Calculated properties

ordered Rb0.5K0.5Sn (space group I4_1/acd, tetragonal), (112) slab; r²SCAN+rVV10; IP: 2.5 eV
SnPbKRbBr2Cl4 (space group P2_1/m, monoclinic), (001) slab; r²SCAN+rVV10; IP: 6.5 eV
zavaritskite (BiOF) (space group P4/nmm), (001) surface; r²SCAN; IP: 7.0 eV
perovskite-type TaRbO3, (100) slab; r²SCAN; IP: 4.2 eV
BePtBr6 (space group P-1), (100) surface; r²SCAN; IP: 6.9 eV
CaZnPbAs2 (space group P-3m1), (0001) surface; r²SCAN+rVV10; IP: 3.8 eV
SbO2F (space group C2/c, monoclinic), (100) slab; r²SCAN; IP: 8.9 eV
ScNaSiO4 (space group Pnma, orthorhombic), (010) slab; r²SCAN; IP: 6.0 eV